Computed values

Q: What does SCAN give for CrB-type YGe?
A: The density of states within about 0.2 eV of the Fermi level is 0.467 states/eV per atom and the mean Fermi velocity is 5.050 10⁵ m/s.

Task: estimate the HSE06 result for CaCoS2O8 (C2/m) (+0.5% uniaxial strain along [100]).
Answer: magnetic moment 0.25 μB/atom

Q: What does r2SCAN give for Ba$_{2}$IrCuO$_{6}$ (I4/m) ((100)-plane biaxial strain: +1%) (remark: doubtful)?
A: The magnetic moment is 0.28 μB/atom.

Task: estimate the rev-vdW-DF2 result for Sb$_{2}$Si$_{3}$S$_{9}$ (P6$_{3}$/m) ((0001)-plane biaxial strain: -1%).
Answer: volume 25.3 Å³/atom

Task: estimate the PBEsol result for LiAl$_{2}$NbO$_{6}$ (R3).
Answer: volume 9.5 Å³/atom

Task: estimate the DD-r²SCANH result for NaCuSe (Cmme) ((001)-plane biaxial strain: -2%).
Answer: calculated band gap 3.51 eV

Task: estimate the r2SCAN result for Cd$_{5}$ZnS$_{2}$Te$_{4}$ (P3m1).
Answer: bulk modulus 47 GPa

Q: What does PET-OMat-S (machine-learned potential) give for Rh$_{4}$NiCu (P3m1) (-2.4% axial strain along [0001] at fixed cross-section)?
A: The energy relative to the unstrained cell is 8.584 meV/atom and the uniaxial stress, positive in tension is -8.825 GPa.

Q: What does PBEsol give for Mo$_{3}$MnAl$_{2}$C$_{2}$ (P3m1)?
A: The magnetic moment is 0.21 μB/atom.

Task: estimate the MACE-MPA-0 (machine-learned potential) result for Fe$_{6}$SnSi (P4/mmm).
Answer: volume 12.4 Å³/atom

Task: estimate the MS2 result for VTiTaC$_{3}$ (Imm2).
Answer: calculated band gap 0.00 eV

Task: estimate the PBEsol result for Y$_{2}$Pt$_{3}$PdZn$_{2}$ (P3m1).
Answer: bulk modulus 134 GPa

Q: What does M06-SX give for Ca$_{3}$ScNSb$_{2}$ (Immm)?
A: The calculated smallest direct gap is 0.928 eV.

Task: estimate the PET-OMat-S (machine-learned potential) result for MgCdCo$_{2}$O$_{4}$ (Cmmm).
Answer: volume 10.8 Å³/atom

Task: estimate the TASK result for K2CO3 (P21/m) (on the lattice of Ag2CO3) (remark: doubtful).
Answer: hole mass (harmonic mean over directions) 2.899 m_e

Task: estimate the SevenNet-0 (machine-learned potential) result for ZrFe$_{6}$P$_{4}$ (P$\bar{6}$m2).
Answer: volume 11.4 Å³/atom

Task: estimate the rVV10 result for Fe5B2 (Cmmm).
Answer: formation energy -0.17 eV/atom

Task: estimate the PET-OMat-S (machine-learned potential) result for W$_{5}$Co (Cmmm).
Answer: formation energy 0.15 eV/atom

Q: What does LDA (VWN) give for RaSr4O5 (C2/m)?
A: The calculated band gap is 2.78 eV.

Task: estimate the PBEsol result for LiNbFeSn (F$\bar{4}$3m) (+1% biaxial (001) strain at constant perpendicular cell length).
Answer: calculated smallest direct gap 1.269 eV

Q: What does r2SCAN give for TaRh$_{2}$Al (P4/mmm)?
A: The formation energy is -0.86 eV/atom.

Task: estimate the HSE06 result for Cs$_{2}$Rb$_{2}$TeSe (Imma).
Answer: calculated smallest direct gap 2.735 eV

Task: estimate the PET-OMat-S (machine-learned potential) result for CrAl$_{3}$ (I4/mmm).
Answer: bulk modulus 109 GPa

Q: What does r2SCAN give for Cu$_{2}$AuGaSe$_{4}$ (I$\bar{4}$2m) ((100)-plane biaxial strain: -2%)?
A: The energy relative to the unstrained cell is 1.901 meV/atom and the mean in-plane stress, positive in tension is -0.791 GPa.

Q: What does HSE06 give for L10 VRh (applied [110]–[001] shear of +3.38%)?
A: The calculated band gap is 0.00 eV.

Q: What does r2SCAN give for ScCsH₂P₂O₈ (P2₁/c) (+3% strain applied along the [100] axis)?
A: The longest distance from P to its first shell of neighbours is 1.607 Å and the mean transverse strain is -0.821 %.

Q: What does MS0 give for BNH5Br (Cmc21)?
A: The calculated band gap is 5.98 eV.

Task: estimate the HSE06+D3(BJ) result for C8H8Fe2N8O4S2 (P-1) (remark: doubtful: a label or description may not fit the structure that was computed).
Answer: calculated smallest direct gap 2.700 eV

Q: What does LDA give for a freestanding sheet of SnSe (tin(II) selenide) (ε$_{biax}$ = +3% in plane)?
A: The ionization potential is 4.85 eV.

Task: estimate the PBEsol result for Gd$_{2}$MoO$_{6}$ (I$\bar{4}$2m) (under 16 GPa).
Answer: magnetic moment 1.56 μB/atom

Task: estimate the HSE06 result for Rb$_{2}$MgCdF$_{6}$ (Fm$\bar{3}$m).
Answer: calculated band gap 7.14 eV

Task: estimate the GW (G₀W₀@PBEsol) result for WMoAs₂Br₂ (P3m1).
Answer: calculated smallest direct gap 1.220 eV